{"formula": "RhPO4", "sg": "Imma", "xc": "r2SCAN meta-GGA", "√⟨u_a²⟩ of Rh at 298 K [Å]": 0.054, "rms displacement of Rh along the b axis at 298 K [Å]": 0.053, "u_rms of Rh along c at 298 K [Å]": 0.055, "√⟨u_a²⟩ of P at 298 K [Å]": 0.062, "rms displacement of P along the b axis at 298 K [Å]": 0.058, "u_rms of P along c at 298 K [Å]": 0.058}
{"formula": "MgPt3(SO4)6", "sg": "R3", "xc": "r2SCAN meta-GGA", "u_rms of O along c at 298 K [Å]": 0.119, "u_rms of O perpendicular to c at 298 K [Å]": 0.111}
{"formula": "ScAlCO", "sg": "P63mc", "xc": "r2SCAN meta-GGA", "u_rms of O along c at 298 K [Å]": 0.056, "u_rms of O perpendicular to c at 298 K [Å]": 0.071}
{"formula": "BaMgAsF", "sg": "P4/nmm", "xc": "r2SCAN meta-GGA", "u_rms of F along c at 298 K [Å]": 0.117, "u_rms of F perpendicular to c at 298 K [Å]": 0.112}
{"formula": "Mg5TeSe4", "sg": "I-4m2", "xc": "r2SCAN+rVV10", "u_rms of Mg along c at 298 K [Å]": 0.127, "u_rms of Mg perpendicular to c at 298 K [Å]": 0.125, "u_rms of Te along c at 298 K [Å]": 0.120, "u_rms of Te perpendicular to c at 298 K [Å]": 0.123, "u_rms of Se along c at 298 K [Å]": 0.118, "u_rms of Se perpendicular to c at 298 K [Å]": 0.113}
{"formula": "KCaBr3", "sg": "Pnma", "xc": "r2SCAN+rVV10", "√⟨u_a²⟩ of Br at 298 K [Å]": 0.163, "rms displacement of Br along the b axis at 298 K [Å]": 0.171, "u_rms of Br along c at 298 K [Å]": 0.174}
{"formula": "Cr2Al", "sg": "I4/mmm", "xc": "r2SCAN meta-GGA", "u_rms of Cr along c at 298 K [Å]": 0.062, "u_rms of Cr perpendicular to c at 298 K [Å]": 0.059, "u_rms of Al along c at 298 K [Å]": 0.066, "u_rms of Al perpendicular to c at 298 K [Å]": 0.067}
{"formula": "Mg2CdZnSe4", "sg": "I-42m", "xc": "r2SCAN+rVV10", "u_rms of Se along c at 298 K [Å]": 0.112, "u_rms of Se perpendicular to c at 298 K [Å]": 0.112}
{"formula": "galenobismutite (PbBi2S4)", "xc": "r2SCAN+rVV10", "√⟨u_a²⟩ of Pb at 298 K [Å]": 0.141, "rms displacement of Pb along the b axis at 298 K [Å]": 0.134, "u_rms of Pb along c at 298 K [Å]": 0.140, "√⟨u_a²⟩ of Bi at 298 K [Å]": 0.124, "rms displacement of Bi along the b axis at 298 K [Å]": 0.103, "u_rms of Bi along c at 298 K [Å]": 0.134}
{"formula": "ZrPN3", "sg": "C2/c", "xc": "r2SCAN meta-GGA", "√⟨u_a²⟩ of N at 298 K [Å]": 0.064, "rms displacement of N along the b axis at 298 K [Å]": 0.070, "u_rms of N along c at 298 K [Å]": 0.066}
{"formula": "IrCuAl2", "sg": "Cmme", "xc": "r2SCAN meta-GGA", "√⟨u_a²⟩ of Ir at 298 K [Å]": 0.062, "rms displacement of Ir along the b axis at 298 K [Å]": 0.055, "u_rms of Ir along c at 298 K [Å]": 0.055, "√⟨u_a²⟩ of Cu at 298 K [Å]": 0.074, "rms displacement of Cu along the b axis at 298 K [Å]": 0.075, "u_rms of Cu along c at 298 K [Å]": 0.079}
{"formula": "CuZrTiO5", "sg": "P212121", "xc": "r2SCAN meta-GGA", "√⟨u_a²⟩ of Ti at 298 K [Å]": 0.057, "rms displacement of Ti along the b axis at 298 K [Å]": 0.069, "u_rms of Ti along c at 298 K [Å]": 0.078, "√⟨u_a²⟩ of O at 298 K [Å]": 0.087, "rms displacement of O along the b axis at 298 K [Å]": 0.085, "u_rms of O along c at 298 K [Å]": 0.087}
{"formula": "BaAuO2", "sg": "C2/m", "xc": "r2SCAN meta-GGA", "√⟨u_a²⟩ of Ba at 298 K [Å]": 0.093, "rms displacement of Ba along the b axis at 298 K [Å]": 0.134, "u_rms of Ba along c at 298 K [Å]": 0.101, "√⟨u_a²⟩ of Au at 298 K [Å]": 0.080, "rms displacement of Au along the b axis at 298 K [Å]": 0.091, "u_rms of Au along c at 298 K [Å]": 0.114}
{"formula": "Cu2HgGeSeS3", "sg": "Cm", "xc": "r2SCAN meta-GGA", "√⟨u_a²⟩ of S at 298 K [Å]": 0.099, "rms displacement of S along the b axis at 298 K [Å]": 0.102, "u_rms of S along c at 298 K [Å]": 0.100}
{"formula": "LiBa2Fe2N3", "sg": "C2/c", "xc": "r2SCAN meta-GGA", "√⟨u_a²⟩ of Fe at 298 K [Å]": 0.086, "rms displacement of Fe along the b axis at 298 K [Å]": 0.081, "u_rms of Fe along c at 298 K [Å]": 0.091, "√⟨u_a²⟩ of N at 298 K [Å]": 0.105, "rms displacement of N along the b axis at 298 K [Å]": 0.090, "u_rms of N along c at 298 K [Å]": 0.109}
{"formula": "LiDyS2", "sg": "R-3m", "xc": "r2SCAN meta-GGA", "u_rms of Li along c at 298 K [Å]": 0.170, "u_rms of Li perpendicular to c at 298 K [Å]": 0.206, "u_rms of Dy along c at 298 K [Å]": 0.103, "u_rms of Dy perpendicular to c at 298 K [Å]": 0.079, "u_rms of S along c at 298 K [Å]": 0.092, "u_rms of S perpendicular to c at 298 K [Å]": 0.089}
{"formula": "EuZnAsF", "sg": "P4/nmm", "xc": "r2SCAN meta-GGA", "u_rms of F along c at 298 K [Å]": 0.112, "u_rms of F perpendicular to c at 298 K [Å]": 0.101}
{"formula": "Na3RhH6", "sg": "Pnma", "xc": "r2SCAN meta-GGA", "√⟨u_a²⟩ of Na at 298 K [Å]": 0.158, "rms displacement of Na along the b axis at 298 K [Å]": 0.148, "u_rms of Na along c at 298 K [Å]": 0.143, "√⟨u_a²⟩ of Rh at 298 K [Å]": 0.100, "rms displacement of Rh along the b axis at 298 K [Å]": 0.100, "u_rms of Rh along c at 298 K [Å]": 0.097}
{"formula": "Y3RhO6", "sg": "R-3", "xc": "r2SCAN meta-GGA", "u_rms of Y along c at 298 K [Å]": 0.073, "u_rms of Y perpendicular to c at 298 K [Å]": 0.064, "u_rms of Rh along c at 298 K [Å]": 0.061, "u_rms of Rh perpendicular to c at 298 K [Å]": 0.054, "u_rms of O along c at 298 K [Å]": 0.084, "u_rms of O perpendicular to c at 298 K [Å]": 0.075}
{"formula": "K3Rh(C2O4)2Cl2·4H2O", "sg": "C2/m", "xc": "r2SCAN meta-GGA", "√⟨u_a²⟩ of K at 298 K [Å]": 0.178, "rms displacement of K along the b axis at 298 K [Å]": 0.147, "u_rms of K along c at 298 K [Å]": 0.177, "√⟨u_a²⟩ of Rh at 298 K [Å]": 0.123, "rms displacement of Rh along the b axis at 298 K [Å]": 0.104, "u_rms of Rh along c at 298 K [Å]": 0.118}
{"formula": "LaSn2", "sg": "Cmmm", "xc": "r2SCAN meta-GGA", "√⟨u_a²⟩ of La at 298 K [Å]": 0.088, "rms displacement of La along the b axis at 298 K [Å]": 0.094, "u_rms of La along c at 298 K [Å]": 0.086, "√⟨u_a²⟩ of Sn at 298 K [Å]": 0.106, "rms displacement of Sn along the b axis at 298 K [Å]": 0.130, "u_rms of Sn along c at 298 K [Å]": 0.110}
{"formula": "Tl2MnHf2Se6", "sg": "C2/m", "xc": "r2SCAN+rVV10", "√⟨u_a²⟩ of Tl at 298 K [Å]": 0.160, "rms displacement of Tl along the b axis at 298 K [Å]": 0.165, "u_rms of Tl along c at 298 K [Å]": 0.147, "√⟨u_a²⟩ of Mn at 298 K [Å]": 0.123, "rms displacement of Mn along the b axis at 298 K [Å]": 0.117, "u_rms of Mn along c at 298 K [Å]": 0.145}
{"formula": "AgVOF4", "sg": "P21/c", "xc": "r2SCAN meta-GGA", "√⟨u_a²⟩ of Ag at 298 K [Å]": 0.163, "rms displacement of Ag along the b axis at 298 K [Å]": 0.171, "u_rms of Ag along c at 298 K [Å]": 0.183, "√⟨u_a²⟩ of V at 298 K [Å]": 0.137, "rms displacement of V along the b axis at 298 K [Å]": 0.140, "u_rms of V along c at 298 K [Å]": 0.138}
{"formula": "La3AlS6", "sg": "Cmc21", "xc": "r2SCAN+rVV10", "√⟨u_a²⟩ of La at 298 K [Å]": 0.091, "rms displacement of La along the b axis at 298 K [Å]": 0.094, "u_rms of La along c at 298 K [Å]": 0.091, "√⟨u_a²⟩ of Al at 298 K [Å]": 0.101, "rms displacement of Al along the b axis at 298 K [Å]": 0.092, "u_rms of Al along c at 298 K [Å]": 0.087}